Task: estimate the r²SCAN+SOC result for In4Ga3N6Sb in #160.
Answer: density of states within about 0.4 eV of the Fermi level 0.088 states/eV per atom

Task: estimate the DFT-LDA result for Ca2SiTe4 in #10.
Answer: density of states within about 0.4 eV of the Fermi level 0.520 states/eV per atom